compound; symmetry; system; functional; remark; ²⁹Si a_iso [MHz]; ²⁹Si dipolar hyperfine coupling T (A∥ = a_iso + 2T) [MHz]
diamond cubic Si; Fd-3m, #227; palladium at a substitutional site, charge -1, spin 1/2, about C1 symmetry, nucleus: Si with 4 Si at 2.35 to 2.38 Å, 3.67 Å from the atom with the most spin, mean of 2 alike; HSE06; "not the lowest state that a search found; the ground state is unsure; rough, as it's sensitive to the k-mesh; the isotropic part lacks core polarization"; -21.4; -2.42